r2SCAN-D4//PBE0-D3(BJ) predicts that the gas-phase reaction Hf(GeH3)Cl3 → HfCl3 + GeH3 (remark: not checked against measurements) has a BDE at 298 K of 241.8 kJ/mol.